Computed values

- wurtzite AlN, chromium-for-aluminum substitution (CrAl), charge +1, spin 1, about C3v symmetry, nucleus: Al with 4 N at 1.88 to 1.93 Å, 3.11 Å from the atom with the most spin, mean of 3 alike: DFT-HSE06 quadrupole coupling constant CQ(²⁷Al) 3.63 MHz, asymmetry parameter η 0.60, integrated spin magnetization in the atom's Voronoi volume 0.005 electrons, local s-channel spin population (PAW-sphere projection) 0.001 electrons, site-projected net spin of p character (PAW sphere) 0.002 electrons, atomic d spin population ρd (PAW sphere) 0.001 electrons
- α-Al2O3 (space group R-3c, rhombohedral), yttrium-lanthanum pair (YAl–LaAl), charge -1, spin 1/2, about C1 symmetry, nucleus: Al with 6 O at 1.80 to 1.99 Å, 4.72 Å from the atom with the most spin: DD-PBE0 on HSE06 geometries quadrupole coupling constant CQ(²⁷Al) -5.98 MHz, integrated spin magnetization in the atom's Voronoi volume 0.009 electrons